Formula  Theory  Result
AlGaN of 32% aluminum composition grown at 1050 °C and Δμ(N) = −1.1 eV with 10^17.9 silicon atoms per cm³  HSE (32% exact exchange) defect energies with charge neutrality  common logarithm of the number of conduction electrons per cubic centimetre 17.74; log₁₀ of the total cation-vacancy density in cm⁻³, isolated plus complexed 10.71; donor supersaturation -0.200 eV
AlGaN of 85% aluminum composition grown at 1050 °C and Δμ(N) = −1 eV with 10^18 silicon atoms per cm³  Ours   (r2SCAN, Freysoldt)  common logarithm of the number of conduction electrons per cubic centimetre 17.23; log10 of the fixed negative charge density in cm⁻³ 17.38; donor supersaturation 0.208 eV